DFT results

1. CaAu2Al4Si in P4/nmm: r2SCAN meta-GGA E_f -0.57 eV per atom
2. orthorhombic Cs2KNaTe2 in Ibam: r²SCAN+rVV10 E_f -1.24 eV per atom
3. C14H11N3O4 in P21: r²SCAN+rVV10 E_f -0.18 eV per atom
4. Mn2Co2NiIrAl2 in P-4m2: r2SCAN meta-GGA E_f -0.54 eV per atom
5. tetragonal Hf2NbAg in P4/mmm: r2SCAN meta-GGA E_f 0.01 eV per atom
6. monoclinic LaZn3Ge2 in C2/m: r2SCAN meta-GGA E_f -0.36 eV per atom
7. triclinic KMnSn2Cl8 in P-1: r²SCAN+U+rVV10 E_f -1.36 eV per atom
8. tetragonal KTl2Zn2F7 in I4/mmm: r2SCAN meta-GGA E_f -2.48 eV per atom
9. Mg2Zr2CuAgAu2 in P-4m2: r2SCAN meta-GGA E_f -0.41 eV per atom
10. rhombohedral Hg3ZnCl8 in R-3m: r²SCAN+rVV10 E_f -0.95 eV per atom
11. Sc3SnN in Cmmm: r2SCAN meta-GGA E_f -1.26 eV per atom
12. Mg8RhIr2 in Immm: r2SCAN meta-GGA E_f -0.33 eV per atom
13. La3AgZn8 in R3m: r2SCAN meta-GGA E_f -0.26 eV per atom
14. tetragonal Ba5ZnIn4 in P4/mmm: r2SCAN meta-GGA E_f -0.44 eV per atom
15. YbNi2Sn in Fm-3m: r2SCAN meta-GGA E_f -0.33 eV per atom
16. monoclinic Ba3P2Se8 in P2_1/c: r²SCAN+rVV10 E_f -1.31 eV per atom
17. BaSrSn4 in P2/m: r2SCAN meta-GGA E_f -0.64 eV per atom
18. K5HF4 in R-3m: r2SCAN meta-GGA E_f -2.40 eV per atom
19. tetragonal Ta2Ru5GaB2 in P4/mbm: r2SCAN meta-GGA E_f -0.59 eV per atom
20. rhombohedral Sc3Au2Al7 in R-3m: r2SCAN meta-GGA E_f -0.55 eV per atom
21. cubic Mg2IrPd in Fm-3m: r2SCAN meta-GGA E_f -0.52 eV per atom
22. hexagonal ScNi2Ge in P6_3/mmc: r2SCAN meta-GGA E_f -0.64 eV per atom
23. orthorhombic Y3ZnC in Pnma: r2SCAN meta-GGA E_f -0.39 eV per atom
24. orthorhombic La4Al5Br2 in Cmmm: r2SCAN meta-GGA E_f -1.00 eV per atom
25. Rb2Na3I5 in C2/m: r²SCAN+rVV10 E_f -1.54 eV per atom
26. orthorhombic FrCoAmS3 in Cmcm: r²SCAN+rVV10 E_f -1.41 eV per atom
27. triclinic Bi2MnCrO6 in P1: r²SCAN+U E_f -1.76 eV per atom
28. tetragonal RbPaSeS2 in P4/mmm: r²SCAN+rVV10 E_f -1.73 eV per atom
29. orthorhombic MgHf2Zr2 in Cmcm: r2SCAN meta-GGA E_f 0.03 eV per atom
30. tetragonal Pt7CuGe2 in I4/mmm: r2SCAN meta-GGA E_f -0.29 eV per atom
31. monoclinic Hg(SeH)Br in Cm: r²SCAN+rVV10 E_f -0.24 eV per atom
32. monoclinic Sr2AuBi2 in C2/m: r²SCAN+rVV10 E_f -0.84 eV per atom